{"formula": "trigonal intermetallic La9Rh2Sn3", "sg": "P-3m1", "xc": "DFT-r2SCAN", "D(E) averaged from about 0.4 eV below to about 0.4 eV above EF [states/eV per atom]": 0.904}
{"formula": "monoclinic zirconium cobalt nickel silicide (Zr4Co3NiSi4)", "sg": "Pm", "case": "[010], [001] shear strain component = +2.25%", "xc": "vdW-DF-cx", "D(E) averaged from about 0.4 eV below to about 0.4 eV above EF [states/eV per atom]": 0.698}
{"formula": "4Hc-tantalum diselenide", "case": "ε_biax = +1% in the (0001) plane, all other strains zero", "xc": "HLE17", "D(E) averaged from about 0.4 eV below to about 0.4 eV above EF [states/eV per atom]": 0.722}
{"formula": "monoclinic zirconium vanadium carbide (Zr5VC6)", "sg": "C2/m", "case": "biaxially strained by -0.75% in the (001) plane", "xc": "DFT-PBEsol", "D(E) averaged from about 0.4 eV below to about 0.4 eV above EF [states/eV per atom]": 0.280, "energy difference ΔE with respect to the unstrained lattice [meV atom⁻¹]": 2.461, "mean in-plane normal stress in the tension-positive convention [GPa]": -3.958}
{"formula": "cubic indium tin bismuth antimonide (In4Sn4Bi3Sb)", "sg": "P-43m", "xc": "MS2", "remark": "doubtful", "D(E) averaged from about 0.4 eV below to about 0.4 eV above EF [states/eV per atom]": 0.329}
{"formula": "orthorhombic intermetallic TiNbRh6Tl4", "sg": "Cmmm", "xc": "DFT-r2SCAN", "D(E) averaged from about 0.4 eV below to about 0.4 eV above EF [states/eV per atom]": 0.616}
{"formula": "tetragonal tricobalt phosphide (Co3P)", "sg": "I-4", "xc": "DFT-PBEsol", "D(E) averaged from about 0.4 eV below to about 0.4 eV above EF [states/eV per atom]": 1.126, "spin polarisation near the Fermi level [%]": -47.58, "maximum site-projected spin moment [μ_B]": 1.310}
{"formula": "orthorhombic intermetallic Nb8Mo6FeNi", "sg": "Fmmm", "xc": "DFT-PBEsol", "D(E) averaged from about 0.4 eV below to about 0.4 eV above EF [states/eV per atom]": 0.783}
{"formula": "orthorhombic AsP3Sc2Zr6", "sg": "Amm2", "xc": "TM", "D(E) averaged from about 0.4 eV below to about 0.4 eV above EF [states/eV per atom]": 0.625}
{"formula": "trigonal rhenium tungsten selenide (ReWSe4)", "sg": "P-3m1", "case": "external pressure of 6 GPa", "xc": "rev-vdW-DF2", "D(E) averaged from about 0.4 eV below to about 0.4 eV above EF [states/eV per atom]": 0.506}
{"formula": "ScPd2Ni", "sg": "P4/mmm", "case": "spins alternating (100) planes", "xc": "DFT-r2SCAN", "D(E) averaged from about 0.4 eV below to about 0.4 eV above EF [states/eV per atom]": 0.842, "maximum site-projected spin moment [μ_B]": 0.207}
{"formula": "monoclinic intermetallic Au5Ni4", "sg": "C2/m", "case": "ferromagnetic order", "xc": "DFT (LDA)", "D(E) averaged from about 0.4 eV below to about 0.4 eV above EF [states/eV per atom]": 1.453, "maximum site-projected spin moment [μ_B]": 0.273}